Computed values

At the r2SCAN-D4//ωB97X-D3(BJ) level, dissociative electron ionisation of an isolated IrH3 molecule into IrH2⁺, atomic hydrogen and 2 outgoing electrons (remark: not checked against measurements) shows an Eth (thermochemical, 0 K) of 12.00 eV.

At the B2GP-PLYP-D3(BJ)//ωB97X-D3(BJ) level, the gas-phase dissociative ionization e⁻ + Al(EtCp)Me → AlMe + EtCp⁺ + 2 e⁻ (remark: not checked against measurements; a ground state's spin is unsure) shows an Eth (thermochemical, 0 K) of 9.78 eV.

At the ωB97M-V//ωB97X-D3(BJ) level, dissociative electron ionisation of an isolated AlCl2(NCO) molecule into AlCl(NCO)⁺, atomic chlorine and 2 outgoing electrons (remark: not checked against measurements) shows an Eth (thermochemical, 0 K) of 12.68 eV.

At the CCSD(T)//ωB97X-D3(BJ) level, the gas-phase electron-impact dissociative ionization RuOF2 + e⁻ → O⁺ + RuF2 + 2e⁻ (remark: not checked against measurements; a large triples correction) shows an Eth (thermochemical, 0 K) of 17.77 eV.

At the CCSD(T)//ωB97X-D3(BJ) level, the reaction Rh(CO)2(g) + e⁻ → Rh(CO)⁻(g) + CO⁺(g) + e⁻ (remark: not checked against measurements) shows an Eth (thermochemical, 0 K) of 14.01 eV.

According to CCSD(T)//ωB97X-D3(BJ), the reaction CoH(CO)2(g) + e⁻ → CoH(CO)⁻(g) + CO⁺(g) + e⁻ (remark: not checked against measurements) has an Eth (thermochemical, 0 K) of 13.63 eV.

At the r2SCAN-D4//ωB97X-D3(BJ) level, the gas-phase electron-impact dissociative ionization GeHFCl2 + e⁻ → F⁺ + GeHCl2 + 2e⁻ (remark: not checked against measurements) shows an Eth (thermochemical, 0 K) of 22.71 eV.

At the PBE0-D3(BJ)//ωB97X-D3(BJ) level, the loss of H⁻ from BH2I on gas-phase electron attachment to leave neutral BHI (remark: not checked against measurements) shows an Eth (thermochemical, 0 K) of 3.66 eV.

At the CCSD(T)//ωB97X-D3(BJ) level, the gas-phase dissociative electron attachment e⁻ + SnH2(vinyl) → SnH2⁻ + C2H3 (remark: not checked against measurements) shows an Eth (thermochemical, 0 K) of 0.88 eV.

At the r2SCAN-D4//ωB97X-D3(BJ) level, the dissociative (e,2e) reaction of gas-phase MgF leading to F⁺ and atomic Mg (remark: not checked against measurements) shows an Eth (thermochemical, 0 K) of 22.24 eV.

According to ωB97M-V//ωB97X-D3(BJ), the gas-phase ion-pair formation e⁻ + InCl2(dmae) → InCl(dmae)⁺ + Cl⁻ + e⁻ (dmae: 2-dimethylaminoethoxo) (remark: not checked against measurements) has an Eth (thermochemical, 0 K) of 7.01 eV.

At the ωB97M-V//ωB97X-D3(BJ) level, dissociative electron ionisation of an isolated ZrOBr2 molecule into ZrBr2⁺, atomic oxygen and 2 outgoing electrons (remark: not checked against measurements) shows an Eth (thermochemical, 0 K) of 14.71 eV.

According to B2GP-PLYP-D3(BJ)//ωB97X-D3(BJ), the gas-phase dissociative electron attachment e⁻ + InMe2(NCO) → InMe(NCO) + CH3⁻ (remark: not checked against measurements) has an Eth (thermochemical, 0 K) of 2.66 eV.

At the CCSD(T)//ωB97X-D3(BJ) level, the gas-phase dissociative electron attachment e⁻ + Si(allyl)Me3 → Si(allyl)Me2⁻ (rearranged) + CH3 (remark: not checked against measurements) shows an Eth (thermochemical, 0 K) of 2.82 eV.

At the B2GP-PLYP-D3(BJ)//ωB97X-D3(BJ) level, the gas-phase ion-pair formation e⁻ + InMe2(NEt2) → InMe2⁻ + NEt2⁺ (rearranged) + e⁻ (remark: not checked against measurements) shows an Eth (thermochemical, 0 K) of 6.55 eV.

According to B2GP-PLYP-D3(BJ)//ωB97X-D3(BJ), the gas-phase ion-pair formation e⁻ + Pt(acac) → Pt⁺ + acac⁻ + e⁻ (acac: acetylacetonato) (remark: not checked against measurements; includes a large, rough spin-orbit shift) has an Eth (thermochemical, 0 K) of 9.08 eV.